Relaxed structures from a DFT study of these cases:
- N on O's site with added H near the interface of amorphous SiO2 on amorphous InGaZnO4
- N on O's site near the interface of amorphous SiO2 on amorphous InGaZnO4

They can include metastable forms and reference structures, such as a clean host or a free molecule. Learned potentials proposed many of the starting structures, and made any amorphous part.

A periodic cell (Ga20HIn20NO149Si35Zn20, charge +2), relaxed in HSE06:
246
Lattice="11 0 0 0 11 0 0 0 26.3236" pbc="T T T"
O 6.876 4.562 0.005
Si 9.311 10.099 0.072
O 4.712 10.321 0.087
O 7.62 9.991 0.187
O 9.777 0.561 0.4
O 6.711 1.914 0.428
Zn 8.847 2.153 0.5
Zn 0.447 5.824 0.529
O 1.562 7.502 0.519
O 4.643 3.78 0.566
Ga 6.257 0.172 0.708
O 2.13 2.519 0.698
O 2.07 10.436 0.807
In 5.404 5.819 0.907
O 9.546 6.056 0.98
O 6.663 7.472 1.112
O 10.006 9.07 1.147
In 8.638 7.62 1.843
Zn 3.009 3.885 1.919
Ga 0.91 8.783 1.857
O 9.08 3.224 2.097
In 1.857 1.037 2.156
O 1.057 4.767 2.171
O 6.016 10.843 2.485
Zn 4.559 9.455 2.646
O 4.308 5.448 2.668
Ga 10.681 3.654 2.821
O 2.68 8.514 2.832
O 10.956 7.552 3.085
O 0.697 10.307 3.126
O 5.995 2.885 3.221
Zn 7.842 2.496 3.312
O 3.464 10.987 3.33
O 0.468 2.08 3.35
O 3.153 2.561 3.394
O 8.146 8.599 3.618
Zn 3.656 7.037 3.683
Ga 5.526 4.551 3.801
Zn 0.791 5.953 3.811
Zn 7.38 10.351 3.823
O 6.991 5.661 3.89
In 4.987 1.258 4
Ga 2.204 9.896 4.126
O 8.503 0.909 4.215
O 5.107 8.291 4.224
O 10.28 4.608 4.431
In 10.583 0.663 4.614
Zn 6.818 7.463 4.721
In 9.924 8.222 4.755
O 2.379 6.246 4.932
Ga 2.466 2.245 5.08
In 8.357 4.992 5.344
O 6.152 10.969 5.28
O 1.66 0.608 5.403
O 4.742 4.673 5.464
O 7.222 3.259 5.686
O 2.602 9.119 5.713
O 10.364 9.926 5.734
O 8.55 7.015 5.831
O 4.136 1.866 5.902
Zn 5.028 9.399 5.913
O 1.738 3.655 6.019
O 0.169 7.121 6.13
Zn 10.799 3.707 6.199
Ga 3.059 4.971 6.229
In 7.857 1.307 6.323
O 10.04 1.919 6.271
Ga 1.913 7.568 6.381
Ga 5.588 3.61 6.793
O 6.107 8.012 6.949
In 1.932 10.594 7.238
O 9.402 4.851 7.289
O 3.091 6.503 7.398
Ga 9.945 6.694 7.465
Ga 4.473 0.999 7.608
O 6.047 1.923 7.642
Zn 9.916 9.944 7.614
O 4.227 10.166 7.587
O 7.999 10.592 7.594
O 3.817 3.997 7.75
O 6.481 4.979 7.777
Zn 5.197 6.527 7.888
Ga 7.45 8.837 7.873
O 1.562 8.742 8.186
O 2.769 1.279 8.35
Zn 10.361 1.771 8.271
O 9.157 8.181 8.269
O 0.251 0.063 8.434
O 8.464 2.3 8.402
Ga 2.483 3.076 8.589
Ga 7.952 4.113 8.592
O 0.643 3.288 8.765
O 0.349 6.202 8.752
Ga 6.866 1.486 9.345
In 2.144 7.122 9.306
O 4.266 7.423 9.573
In 4.717 9.596 9.645
O 5.101 0.677 9.73
Ga 10.846 4.697 9.651
O 6.813 8.977 9.665
O 6.772 3.291 10.02
O 9.021 4.874 9.962
Zn 0.952 9.711 9.967
H 6.902 7.511 10.185
O 3.261 3.111 10.344
O 6.706 6.619 10.609
O 2.89 10.082 10.701
O 7.765 0.722 10.772
In 3.184 1.099 10.907
Zn 5.153 3.703 10.924
In 8.372 9.733 10.895
O 10.354 10.297 10.878
O 1.5 7.971 11.145
Ga 4.964 6.891 11.229
O 0.699 4.998 11.28
Ga 8.21 5.791 11.373
O 9.926 2.509 11.467
Zn 2.502 4.375 11.612
Ga 10.65 0.851 11.847
In 7.918 2.599 11.793
N 4.309 5.264 11.84
O 9.213 7.234 11.777
O 1.358 1.507 11.962
O 4.82 8.524 12.075
O 5.834 2.429 12.35
In 0.266 6.883 12.43
O 7.599 4.567 12.574
Zn 10.877 3.777 12.658
In 2.767 8.9 12.786
O 7.669 9.44 12.818
O 3.692 1.086 12.994
O 4.549 5.306 13.292
O 9.979 0.016 13.43
O 2.289 6.773 13.448
Si 5.182 1.451 13.516
O 6.017 0.07 13.641
O 2.271 4.081 13.562
O 10.346 5.424 13.649
Zn 8.651 7.921 13.59
Ga 5.837 9.165 13.563
O 10.562 8.376 13.783
O 1.449 10.207 13.783
Zn 7.983 0.145 13.862
In 1.934 1.804 14.008
O 8.239 2.098 14.021
Si 3.02 5.452 14.063
O 10.911 2.569 14.164
In 6.316 3.983 14.169
Si 10.918 9.891 14.198
O 6.741 7.75 14.429
O 4.136 9.176 14.518
O 5.223 2.396 14.794
Si 9.521 2.512 14.984
Si 9.854 5.413 15.191
O 8.747 6.614 15.382
O 9.119 4.005 15.49
O 6.422 5.321 15.596
O 3.418 5.569 15.596
Si 7.105 6.737 15.659
O 10.43 10.054 15.742
O 2.202 1.881 15.958
O 0.125 5.608 16.14
Si 4.113 9.612 16.108
O 9.718 1.542 16.244
O 5.423 10.541 16.273
O 7.924 10.754 16.43
O 2.792 10.401 16.555
Si 9.526 0 16.69
O 4.41 3.66 17.107
Si 3.63 5.053 17.126
O 6.764 7.382 17.087
O 4.321 8.355 17.074
Si 2.508 0.895 17.169
Si 6.54 0.139 17.255
O 6.322 1.732 17.43
O 2.131 4.931 17.735
Si 0.611 5.484 17.673
Si 5.356 7.436 17.907
O 3.807 1.329 18.048
Si 4.968 2.45 18.002
O 4.56 6.041 18.006
O 1.266 0.85 18.193
O 9.908 10.744 18.218
O 0.558 6.985 18.272
O 10.593 4.525 18.48
O 6.517 10.464 18.716
Si 10.936 0.683 19.067
O 10.114 2.054 19.269
O 5.797 8.033 19.346
O 5.344 3.028 19.465
O 2.594 8.095 19.576
Si 1.147 7.382 19.714
Si 10.349 3.562 19.758
Si 5.897 9.566 19.906
O 4.36 9.92 20.284
O 0.297 0.031 20.482
O 3.128 4.018 20.455
O 0.169 8.404 20.487
O 1.333 6.027 20.559
O 0.66 3.52 20.684
Si 4.701 3.821 20.703
O 9.098 4.085 20.658
Si 3.338 8.801 20.835
O 5.297 5.319 20.886
Si 1.773 4.582 21.098
Si 0.629 9.713 21.337
O 6.728 9.774 21.26
O 4.049 7.627 21.708
O 2.202 9.564 21.692
O 4.935 2.985 22.06
Si 5.019 6.388 22.065
Si 8.806 3.965 22.243
O 6.465 6.973 22.431
O 7.522 3.04 22.518
O 1.911 4.737 22.692
O 10.852 9.793 22.729
O 8.897 8.04 22.822
Si 6.771 10.371 22.78
O 6.089 0.83 22.885
Si 6.108 2.425 23.006
O 10.149 3.432 22.964
O 8.534 5.414 22.963
O 8.354 10.609 23.071
Si 7.858 6.877 23.193
O 4.367 5.565 23.328
Si 9.44 9.468 23.389
Si 2.922 5.059 23.891
O 6.111 9.387 23.855
O 5.789 2.882 24.531
Si 10.555 3.465 24.529
O 0.714 2.375 24.796
O 2.965 3.689 24.773
O 2.374 6.331 24.751
O 7.596 6.91 24.806
O 9.666 9.412 24.98
O 2.95 0.918 25.119
O 10.877 4.948 25.142
O 2.825 9.088 25.074
O 9.113 3.204 25.269
Si 2.22 2.372 25.4
In 8.698 5.278 25.63
In 6.215 8.44 25.612
Si 2.76 7.58 25.706
Si 3.125 10.479 25.889
Si 5.947 3.229 26.094
O 4.315 7.301 26.19

A periodic cell (Ga20HIn20NO149Si35Zn20, charge +1, net moment 1 μB), relaxed in HSE06:
246
Lattice="11 0 0 0 11 0 0 0 26.3236" pbc="T T T"
O 4.745 10.316 0.025
Si 9.313 10.091 0.091
O 7.622 9.977 0.18
O 9.763 0.555 0.438
O 6.715 1.906 0.413
O 1.546 7.493 0.513
Zn 8.844 2.157 0.554
O 4.645 3.764 0.562
Zn 0.427 5.806 0.571
Ga 6.266 0.165 0.702
O 2.149 2.504 0.711
O 2.118 10.445 0.805
In 5.385 5.81 0.894
O 9.52 6.047 0.981
O 6.632 7.471 1.11
O 9.994 9.046 1.158
In 8.605 7.606 1.844
Zn 2.995 3.873 1.948
Ga 0.909 8.727 1.891
In 1.876 1.006 2.172
O 9.067 3.216 2.159
O 1.044 4.734 2.188
O 6.022 10.804 2.468
O 4.304 5.423 2.659
Zn 4.577 9.403 2.676
O 2.692 8.471 2.831
Ga 10.692 3.605 2.858
O 10.966 7.487 3.081
O 0.716 10.258 3.118
O 5.997 2.85 3.196
O 3.479 10.945 3.34
O 0.462 2.02 3.35
O 3.128 2.537 3.419
Zn 7.851 2.476 3.406
O 8.156 8.565 3.628
Zn 3.647 7.004 3.729
Ga 5.534 4.522 3.769
Zn 7.398 10.316 3.812
O 6.995 5.626 3.903
Zn 0.792 5.906 3.874
In 5.004 1.22 3.985
Ga 2.214 9.851 4.143
O 8.533 0.855 4.226
O 5.117 8.246 4.231
O 10.339 4.518 4.497
In 10.606 0.613 4.642
Zn 6.835 7.429 4.785
In 9.948 8.167 4.755
O 2.396 6.144 4.938
Ga 2.499 2.182 5.124
In 8.399 4.951 5.327
O 6.175 10.938 5.255
O 1.691 0.541 5.399
O 4.74 4.58 5.433
O 7.272 3.196 5.637
O 2.605 9.025 5.703
O 10.453 9.851 5.727
O 8.589 6.956 5.802
O 4.192 1.85 5.88
Zn 5.056 9.382 5.916
O 0.199 7.032 6.109
O 1.8 3.543 6.207
Ga 3.102 4.925 6.236
In 7.873 1.233 6.346
O 10.048 1.832 6.319
Zn 10.804 3.626 6.326
Ga 1.919 7.516 6.502
Ga 5.628 3.526 6.71
O 6.198 7.992 6.872
In 1.956 10.471 7.247
O 9.38 4.805 7.29
O 3.159 6.4 7.385
Ga 10.001 6.626 7.478
Ga 4.458 0.969 7.616
O 6.068 1.858 7.599
Zn 9.955 9.837 7.596
O 4.244 10.14 7.558
O 8.069 10.514 7.551
O 3.899 3.853 7.825
O 6.425 4.943 7.751
Zn 5.197 6.629 7.889
Ga 7.481 8.791 7.91
O 2.709 1.228 8.205
O 1.626 8.585 8.181
Zn 10.295 1.636 8.346
O 9.188 8.103 8.251
O 8.428 2.277 8.444
Ga 2.334 2.991 8.437
O 0.27 10.948 8.444
Ga 7.913 4.096 8.594
O 0.509 3.233 8.72
O 0.404 6.124 8.726
Ga 6.771 1.543 9.374
In 2.276 6.972 9.426
O 4.381 7.589 9.437
Ga 10.782 4.679 9.645
O 5.021 0.697 9.678
Zn 4.814 4.135 9.686
O 6.845 8.97 9.678
In 4.718 9.6 9.697
O 6.592 3.364 9.941
O 8.949 4.918 9.934
Zn 0.913 9.656 10.002
O 3.091 3.041 10.224
H 6.685 7.473 10.353
N 3.693 5.602 10.501
O 2.862 10.128 10.736
O 7.635 0.751 10.786
O 6.545 6.595 10.809
In 8.341 9.785 10.908
O 10.309 10.38 10.873
In 3.185 1.133 10.979
O 1.415 8.018 11.114
O 0.562 4.971 11.301
Ga 8.152 5.821 11.374
O 9.791 2.5 11.46
Zn 2.38 4.287 11.491
Ga 4.813 6.698 11.559
In 7.764 2.629 11.818
O 9.167 7.263 11.758
Ga 10.621 0.902 11.897
O 1.319 1.597 11.991
O 4.753 8.502 12.085
O 5.773 2.488 12.4
In 0.225 6.909 12.418
Zn 10.641 3.816 12.63
O 7.634 4.591 12.599
In 2.724 8.962 12.753
O 7.62 9.487 12.821
O 3.654 1.1 13.044
O 4.637 5.66 13.179
O 2.489 4.162 13.422
O 2.276 6.848 13.378
O 9.958 0.032 13.452
Si 5.151 1.507 13.557
Zn 8.6 7.947 13.572
Ga 5.79 9.192 13.554
O 5.975 0.11 13.685
O 10.317 5.47 13.669
O 10.504 8.389 13.78
O 1.415 10.194 13.78
Zn 7.947 0.18 13.872
Si 3.15 5.587 13.935
In 1.953 2.005 14.006
O 8.258 2.092 14.034
In 6.042 4.147 13.98
O 10.901 2.653 14.154
Si 10.893 9.896 14.202
O 6.711 7.766 14.404
O 4.113 9.214 14.531
O 5.122 2.49 14.81
Si 9.511 2.542 14.991
Si 9.815 5.446 15.207
O 8.707 6.641 15.398
O 9.135 4.024 15.537
O 6.413 5.307 15.546
O 3.408 5.603 15.519
Si 7.06 6.735 15.627
O 10.418 10.05 15.756
O 2.147 1.984 15.971
Si 4.09 9.68 16.102
O 9.756 1.558 16.241
O 0.083 5.685 16.152
O 5.413 10.585 16.292
O 2.776 10.495 16.528
O 7.924 10.793 16.45
Si 9.531 0.024 16.687
O 6.702 7.404 17.046
O 4.405 3.724 17.09
Si 3.609 5.105 17.055
O 4.267 8.438 17.098
Si 2.49 0.98 17.154
Si 6.537 0.185 17.258
O 6.323 1.778 17.422
O 2.116 4.966 17.68
Si 0.6 5.524 17.663
Si 5.311 7.487 17.879
O 3.798 1.401 18.029
Si 4.97 2.512 17.968
O 4.504 6.101 17.967
O 1.27 0.911 18.208
O 9.917 10.774 18.22
O 0.568 7.014 18.295
O 10.6 4.56 18.495
O 6.511 10.516 18.727
Si 10.936 0.717 19.067
O 10.102 2.082 19.288
O 5.78 8.068 19.323
O 5.354 3.079 19.439
O 2.607 8.118 19.602
Si 1.162 7.401 19.732
Si 10.348 3.592 19.763
Si 5.897 9.593 19.897
O 4.369 9.952 20.311
O 3.125 4.019 20.447
O 0.301 0.054 20.48
O 0.181 8.421 20.508
O 1.352 6.047 20.578
O 0.656 3.54 20.694
Si 4.703 3.846 20.683
O 9.107 4.119 20.681
O 5.273 5.352 20.879
Si 3.348 8.832 20.858
Si 1.78 4.592 21.099
O 6.745 9.773 21.248
Si 0.634 9.741 21.342
O 4.061 7.661 21.737
O 2.207 9.598 21.708
O 4.953 3.004 22.037
Si 5.019 6.407 22.073
Si 8.816 3.976 22.264
O 6.479 6.966 22.429
O 7.532 3.049 22.528
O 1.922 4.729 22.694
O 10.852 9.82 22.731
O 8.908 8.048 22.84
Si 6.775 10.372 22.767
O 6.093 0.834 22.862
Si 6.111 2.429 22.992
O 10.15 3.432 22.991
O 8.543 5.42 23.004
O 8.354 10.615 23.078
Si 7.863 6.89 23.21
O 4.371 5.576 23.335
Si 9.447 9.482 23.4
O 6.114 9.381 23.835
Si 2.923 5.066 23.894
O 5.781 2.874 24.519
Si 10.559 3.458 24.558
O 2.361 6.344 24.732
O 0.725 2.372 24.814
O 2.965 3.702 24.786
O 7.589 6.928 24.819
O 9.688 9.434 24.988
O 2.968 0.927 25.106
O 2.818 9.091 25.068
O 10.881 4.944 25.162
O 9.125 3.19 25.306
Si 2.234 2.375 25.413
In 8.694 5.275 25.621
In 6.189 8.454 25.611
Si 2.743 7.584 25.701
Si 3.145 10.485 25.874
Si 5.946 3.22 26.084
O 4.297 7.297 26.18
O 6.867 4.562 26.306

A periodic cell (Ga20HIn20NO149Si35Zn20), relaxed in HSE06:
246
Lattice="11 0 0 0 11 0 0 0 26.3236" pbc="T T T"
Si 9.308 10.087 0.087
O 7.619 9.982 0.167
O 9.756 0.557 0.403
O 6.712 1.913 0.402
O 4.637 3.776 0.548
O 1.54 7.504 0.507
Zn 8.841 2.159 0.574
Zn 0.429 5.809 0.578
Ga 6.266 0.173 0.691
O 2.149 2.514 0.695
O 2.143 10.471 0.79
In 5.382 5.817 0.906
O 9.524 6.055 0.979
O 6.646 7.465 1.102
O 9.986 9.049 1.158
In 8.614 7.601 1.869
Ga 0.9 8.716 1.911
Zn 2.98 3.886 1.952
In 1.877 1.015 2.167
O 9.046 3.234 2.159
O 1.035 4.74 2.183
O 6.015 10.803 2.449
O 4.293 5.43 2.655
Zn 4.569 9.407 2.686
O 2.677 8.475 2.83
Ga 10.676 3.617 2.857
O 10.943 7.479 3.081
O 0.712 10.262 3.095
O 5.983 2.868 3.161
O 0.434 2.018 3.311
O 3.481 10.944 3.334
O 3.107 2.528 3.39
Zn 7.841 2.521 3.447
O 8.156 8.584 3.627
Zn 3.632 7.013 3.744
Ga 5.534 4.535 3.768
Zn 7.403 10.336 3.796
O 6.994 5.641 3.889
Zn 0.776 5.902 3.903
In 5.001 1.236 3.962
Ga 2.2 9.87 4.146
O 8.537 0.87 4.207
O 5.111 8.252 4.219
O 10.324 4.526 4.49
In 10.601 0.629 4.636
Zn 6.832 7.442 4.794
In 9.947 8.172 4.77
O 2.391 6.141 4.931
Ga 2.494 2.192 5.115
O 6.179 10.961 5.226
In 8.391 4.972 5.345
O 1.688 0.545 5.366
O 4.739 4.593 5.425
O 7.277 3.201 5.584
O 2.575 9.022 5.694
O 10.478 9.86 5.713
O 4.197 1.88 5.837
O 8.581 6.973 5.787
Zn 5.071 9.404 5.898
O 1.781 3.569 6.14
O 0.204 7.031 6.113
Ga 3.098 4.923 6.242
In 7.871 1.248 6.338
O 10.043 1.841 6.314
Zn 10.807 3.637 6.348
Ga 1.922 7.519 6.531
Ga 5.626 3.555 6.711
O 6.219 8.013 6.831
In 1.952 10.464 7.238
O 9.387 4.819 7.284
O 3.19 6.412 7.36
Ga 10.041 6.622 7.512
O 4.239 10.187 7.492
O 8.086 10.514 7.502
Ga 4.442 1.011 7.574
O 6.068 1.884 7.565
Zn 9.965 9.845 7.583
O 6.466 4.972 7.689
O 3.882 3.848 7.82
Zn 5.217 6.664 7.898
Ga 7.498 8.794 7.888
O 2.683 1.245 8.106
O 9.206 8.11 8.232
O 1.648 8.576 8.202
Zn 10.288 1.639 8.347
O 8.416 2.291 8.437
O 0.268 10.95 8.441
Ga 2.333 2.979 8.491
Ga 7.903 4.112 8.596
O 0.497 3.246 8.694
O 0.423 6.13 8.744
Ga 6.739 1.579 9.364
O 4.45 7.698 9.377
In 2.384 6.94 9.451
O 5.007 0.73 9.633
O 6.883 8.999 9.648
In 4.729 9.656 9.633
Ga 10.801 4.687 9.664
Zn 4.736 4.16 9.765
O 6.555 3.396 9.923
O 8.951 4.909 9.933
Zn 0.922 9.617 10
O 3.045 2.961 10.239
H 6.678 7.477 10.348
N 3.592 5.564 10.554
O 2.867 10.128 10.727
O 7.612 0.771 10.766
O 6.537 6.601 10.798
In 8.343 9.811 10.876
O 10.316 10.372 10.872
In 3.16 1.111 11.043
O 1.419 8.01 11.136
O 0.545 4.936 11.331
Ga 8.136 5.816 11.364
O 9.784 2.463 11.482
Zn 2.453 4.358 11.525
Ga 4.751 6.688 11.467
In 7.758 2.627 11.82
O 9.173 7.237 11.755
Ga 10.623 0.872 11.927
O 1.309 1.557 12.06
O 4.736 8.474 12.1
O 5.768 2.469 12.401
In 0.226 6.873 12.419
Zn 10.652 3.784 12.638
O 7.615 4.585 12.591
In 2.718 8.916 12.747
O 7.603 9.482 12.78
O 3.656 1.101 13.098
O 4.63 5.684 13.203
O 2.244 6.834 13.427
O 2.486 4.149 13.482
Zn 8.591 7.948 13.537
Ga 5.784 9.167 13.539
O 9.958 10.991 13.473
Si 5.163 1.502 13.579
O 5.976 0.097 13.706
O 10.292 5.443 13.679
Zn 7.948 0.161 13.84
O 10.483 8.351 13.798
O 1.417 10.128 13.803
In 1.964 2.053 14.037
O 8.265 2.067 14.039
In 6.008 4.179 13.957
Si 3.15 5.587 13.955
O 10.898 2.644 14.182
Si 10.895 9.851 14.218
O 6.757 7.785 14.426
O 4.126 9.194 14.549
O 5.156 2.498 14.823
Si 9.504 2.524 15.005
Si 9.811 5.421 15.218
O 6.415 5.314 15.542
O 3.415 5.613 15.546
O 8.724 6.619 15.453
O 9.128 4.001 15.565
Si 7.081 6.732 15.639
O 10.425 10.02 15.776
O 2.15 1.982 16.007
O 0.1 5.645 16.149
Si 4.099 9.669 16.109
O 9.754 1.535 16.255
O 5.413 10.587 16.311
O 2.786 10.486 16.544
O 7.93 10.766 16.48
Si 9.537 0 16.696
O 4.413 3.72 17.106
Si 3.619 5.103 17.069
O 6.71 7.396 17.062
O 4.276 8.437 17.121
Si 2.503 0.968 17.172
Si 6.545 0.177 17.268
O 6.338 1.772 17.436
O 2.128 4.961 17.706
Si 0.61 5.51 17.659
Si 5.32 7.48 17.889
O 3.813 1.392 18.045
Si 4.982 2.504 17.973
O 4.513 6.094 17.991
O 1.292 0.891 18.24
O 9.931 10.758 18.231
O 0.566 7.006 18.284
O 10.609 4.553 18.502
O 6.512 10.517 18.742
Si 10.945 0.704 19.075
O 10.114 2.072 19.292
O 5.787 8.061 19.337
O 5.363 3.07 19.448
O 2.604 8.119 19.594
Si 1.16 7.397 19.718
Si 10.356 3.583 19.764
Si 5.899 9.588 19.904
O 4.37 9.945 20.32
O 0.294 0.048 20.498
O 3.128 4.014 20.452
O 0.18 8.415 20.5
O 1.354 6.045 20.566
O 0.659 3.537 20.703
Si 4.705 3.836 20.686
O 9.109 4.105 20.677
O 5.28 5.339 20.885
Si 3.346 8.823 20.853
Si 1.782 4.595 21.096
Si 0.633 9.729 21.344
O 6.748 9.774 21.253
O 4.053 7.647 21.729
O 2.206 9.585 21.707
O 4.949 2.99 22.039
Si 5.02 6.402 22.071
Si 8.813 3.971 22.259
O 6.478 6.969 22.421
O 7.529 3.043 22.52
O 1.923 4.75 22.689
O 10.857 9.798 22.737
O 8.906 8.042 22.829
Si 6.782 10.368 22.773
O 6.098 0.829 22.877
Si 6.111 2.426 22.996
O 10.143 3.43 22.994
O 8.536 5.418 22.984
O 8.363 10.611 23.077
Si 7.86 6.885 23.204
O 4.375 5.577 23.336
Si 9.448 9.47 23.402
O 6.127 9.367 23.831
Si 2.922 5.078 23.894
O 5.782 2.886 24.515
Si 10.555 3.461 24.561
O 2.366 6.357 24.731
O 0.724 2.378 24.802
O 2.962 3.71 24.773
O 7.589 6.92 24.811
O 9.684 9.413 24.988
O 2.972 0.94 25.079
O 2.819 9.101 25.059
O 10.879 4.949 25.158
O 9.125 3.193 25.315
Si 2.234 2.382 25.403
In 8.691 5.277 25.633
In 6.194 8.456 25.617
Si 2.743 7.598 25.703
Si 3.155 10.5 25.856
Si 5.943 3.229 26.084
O 4.296 7.309 26.186
O 6.864 4.569 26.307
O 4.759 10.329 26.306

A periodic cell (Ga20HIn20NO149Si35Zn20), relaxed in HSE06:
246
Lattice="11 0 0 0 11 0 0 0 26.3236" pbc="T T T"
Si 9.308 10.068 0.074
O 7.619 9.965 0.16
O 9.759 0.541 0.367
O 6.718 1.901 0.411
Zn 8.855 2.143 0.547
O 1.539 7.505 0.506
O 4.642 3.76 0.557
Zn 0.427 5.806 0.569
Ga 6.272 0.158 0.698
O 2.165 2.506 0.704
O 2.183 10.474 0.803
In 5.377 5.803 0.915
O 9.523 6.057 0.966
O 6.632 7.458 1.097
O 9.982 9.043 1.159
In 8.6 7.595 1.853
Ga 0.909 8.702 1.917
Zn 2.983 3.875 1.971
O 9.05 3.24 2.119
In 1.914 1.007 2.186
O 1.036 4.73 2.167
O 6.027 10.769 2.455
O 4.298 5.41 2.669
Zn 4.595 9.377 2.724
Ga 10.678 3.599 2.836
O 2.715 8.457 2.827
O 10.959 7.472 3.083
O 0.739 10.251 3.085
O 5.976 2.837 3.177
O 0.426 1.996 3.27
O 3.112 2.515 3.422
Zn 7.84 2.5 3.381
O 3.51 10.921 3.381
O 8.139 8.543 3.625
Ga 5.526 4.504 3.793
Zn 3.632 6.989 3.774
Zn 7.451 10.321 3.779
O 6.998 5.595 3.894
Zn 0.78 5.882 3.883
In 5.032 1.202 4.015
Ga 2.21 9.838 4.145
O 8.555 0.879 4.165
O 5.125 8.215 4.276
O 10.333 4.499 4.477
In 10.617 0.629 4.622
Zn 6.832 7.381 4.835
In 9.92 8.139 4.763
O 2.382 6.101 4.925
Ga 2.545 2.179 5.16
O 6.249 10.93 5.234
O 1.694 0.551 5.381
In 8.39 4.917 5.352
O 4.741 4.577 5.452
O 7.252 3.169 5.611
O 2.442 8.967 5.69
O 10.4 9.86 5.671
O 8.557 6.924 5.797
O 4.239 1.86 5.895
Zn 5.168 9.365 5.916
O 0.126 6.992 6.108
O 1.828 3.53 6.223
In 7.89 1.243 6.315
O 10.055 1.853 6.29
Zn 10.843 3.642 6.328
Ga 3.116 4.944 6.281
Ga 1.82 7.479 6.532
Ga 5.604 3.5 6.742
O 6.275 7.981 6.964
In 1.998 10.46 7.231
O 9.405 4.776 7.281
O 2.927 6.343 7.436
O 4.182 10.146 7.367
Ga 9.969 6.611 7.52
O 8.137 10.575 7.531
O 6.099 1.822 7.612
Zn 10.004 9.846 7.56
Ga 4.496 0.913 7.669
O 6.543 4.901 7.716
O 3.944 3.849 7.85
Ga 7.516 8.895 7.932
O 2.742 1.217 8.223
O 9.203 8.141 8.241
H 4.178 8.492 8.198
O 1.592 8.597 8.233
Zn 10.333 1.64 8.315
Zn 5.798 6.622 8.437
O 0.303 10.964 8.413
O 8.467 2.232 8.47
Ga 2.371 2.983 8.465
Ga 7.947 4.026 8.602
O 0.533 3.245 8.716
O 0.32 6.17 8.797
O 4.358 7.976 9.006
Ga 6.817 1.476 9.392
In 2.304 6.919 9.428
O 5.055 0.643 9.67
Ga 10.783 4.668 9.665
O 6.919 9.119 9.681
Zn 4.774 4.17 9.762
O 6.579 3.31 9.927
O 8.939 4.885 9.934
Zn 0.894 9.581 9.942
O 3.076 3.016 10.247
In 4.939 9.617 10.174
N 3.627 5.676 10.506
O 6.371 6.363 10.47
O 7.658 0.721 10.863
O 2.954 10.106 10.888
O 10.349 10.366 10.854
In 3.116 1.136 10.997
In 8.424 9.688 10.95
O 1.393 8.024 11.125
Ga 7.982 5.888 11.216
O 0.55 4.97 11.324
O 9.781 2.512 11.455
Zn 2.474 4.441 11.484
Ga 4.87 6.547 11.571
O 9.049 7.301 11.692
In 7.75 2.704 11.76
Ga 10.595 0.903 11.868
O 1.286 1.568 12.018
O 4.836 8.428 12.049
O 5.777 2.519 12.419
In 0.16 6.898 12.355
Zn 10.632 3.827 12.622
O 7.597 4.673 12.557
In 2.686 8.912 12.758
O 7.604 9.471 12.849
O 3.633 1.167 13.063
O 4.655 5.659 13.245
O 9.938 0.031 13.422
O 2.479 4.174 13.446
O 2.265 6.848 13.402
O 5.937 0.111 13.635
Si 5.139 1.531 13.559
Zn 8.557 7.893 13.568
Ga 5.803 9.177 13.571
Zn 7.919 0.235 13.721
O 10.274 5.494 13.664
O 10.446 8.377 13.727
O 1.388 10.139 13.805
In 1.94 2.076 13.998
O 8.24 2.124 14.017
In 6.084 4.141 13.992
Si 3.142 5.592 13.955
O 10.884 2.681 14.161
Si 10.854 9.876 14.172
O 6.691 7.734 14.427
O 4.113 9.196 14.505
O 5.158 2.483 14.837
Si 9.491 2.548 14.983
Si 9.802 5.447 15.205
O 8.701 6.641 15.438
O 9.12 4.027 15.547
O 3.387 5.62 15.546
O 6.421 5.283 15.588
Si 7.054 6.717 15.656
O 10.364 10.022 15.725
O 2.131 1.989 15.971
O 0.082 5.669 16.145
Si 4.08 9.674 16.076
O 9.731 1.543 16.22
O 5.4 10.582 16.27
O 2.769 10.492 16.503
O 7.902 10.775 16.483
Si 9.506 0.008 16.665
Si 2.484 0.975 17.135
O 4.391 3.728 17.104
Si 3.591 5.106 17.068
O 6.687 7.396 17.07
O 4.255 8.436 17.081
Si 6.515 0.183 17.251
O 6.313 1.777 17.421
O 2.1 4.952 17.7
Si 0.586 5.513 17.657
Si 5.286 7.489 17.882
O 3.793 1.389 18.013
Si 4.959 2.506 17.962
O 4.476 6.106 17.987
O 1.279 0.893 18.207
O 9.925 10.759 18.194
O 0.552 7.005 18.287
O 10.581 4.555 18.492
O 6.461 10.524 18.725
Si 10.935 0.7 19.046
O 10.106 2.068 19.271
O 5.742 8.075 19.328
O 5.34 3.058 19.442
O 2.589 8.125 19.593
Si 1.151 7.393 19.721
Si 10.338 3.577 19.753
Si 5.868 9.601 19.899
O 4.344 9.958 20.331
O 0.286 0.035 20.465
O 3.111 3.989 20.459
O 0.164 8.402 20.503
O 1.359 6.04 20.563
O 0.641 3.539 20.691
Si 4.691 3.827 20.686
O 9.091 4.088 20.672
O 5.252 5.338 20.869
Si 3.328 8.826 20.858
Si 1.77 4.585 21.098
O 6.733 9.78 21.238
Si 0.613 9.726 21.334
O 4.042 7.65 21.726
O 2.183 9.581 21.71
O 4.955 2.992 22.04
Si 5.005 6.398 22.061
Si 8.809 3.957 22.257
O 6.469 6.952 22.403
O 7.533 3.021 22.527
O 1.907 4.74 22.691
O 10.829 9.809 22.72
O 8.893 8.03 22.815
Si 6.762 10.356 22.767
O 6.08 0.818 22.876
Si 6.108 2.415 23.001
O 10.148 3.426 22.983
O 8.527 5.405 22.977
O 8.341 10.596 23.082
Si 7.847 6.873 23.194
O 4.36 5.574 23.325
Si 9.431 9.457 23.395
O 6.107 9.343 23.812
Si 2.91 5.078 23.892
O 5.783 2.872 24.521
Si 10.558 3.461 24.552
O 2.355 6.363 24.721
O 0.728 2.381 24.809
O 2.96 3.715 24.78
O 7.575 6.91 24.8
O 9.678 9.383 24.978
O 2.976 0.941 25.076
O 10.876 4.95 25.149
O 2.823 9.101 25.06
O 9.124 3.191 25.297
Si 2.239 2.382 25.411
In 8.686 5.27 25.626
In 6.177 8.449 25.61
Si 2.741 7.597 25.701
Si 3.171 10.502 25.853
Si 5.946 3.216 26.09
O 4.291 7.293 26.18
O 6.863 4.56 26.308
O 4.78 10.327 26.279
